Compound & Symmetry & Case & Functional & Result & experimental value \\
\hline
Zr3Si3P8 & P-6, hexagonal & - & DFT (PBEsol) & lattice constant a 9.224 Å; lattice constant c 3.556 Å; density 3.839 g/cm³; mean distance to the nearest neighbour 2.358 Å; shortest distance from P to its first shell of neighbours 2.222 Å; longest distance from P to its first shell of neighbours 2.781 Å & - \\
Ba2FeNbO6 & Amm2, orthorhombic & (001) in-plane biaxial strain of -1.6% & DFT (PBE) & lattice constant a 8.287 Å; lattice constant b 5.615 Å; lattice constant c 5.754 Å; density 6.443 g/cm³; mean distance to the nearest neighbour 2.147 Å; shortest distance from Nb to its first shell of neighbours 1.965 Å & - \\
Na2TiMoO6 & R3 & - & DFT (PBEsol) & lattice constant a 5.398 Å; lattice constant c 13.39 Å; density 4.212 g/cm³; mean distance to the nearest neighbour 1.944 Å & - \\
CdSnO3 & C2/m, monoclinic & (100) in-plane biaxial strain of +0.8% & DFT (PBEsol) & lattice constant a 11.91 Å; lattice constant b 3.283 Å; lattice constant c 7.398 Å; density 6.690 g/cm³; mean distance to the nearest neighbour 2.060 Å; shortest distance from O to its first shell of neighbours 2.003 Å & unstrained CdSnO3 (perovskite type, Pnma): density 7.615 g/cm³ (X-ray cell volume) \\